Compound & Space group & System & Method & Remark & Surface energy σ [J/m²] \\
\hline
Al3PAs2 & I-4m2 & (100) surface, 6.0 Å film & DFT-LDA & doubtful: it includes the strain energy of another functional's geometry & 1.01 \\
Al3 Hf1 Ni1 Rh2 Zr2 & Amm2, no. 38 & (010) slab, film 6.1 angstroms in thickness & MACE-MPA-0 (machine-learned potential) & - & 1.82 \\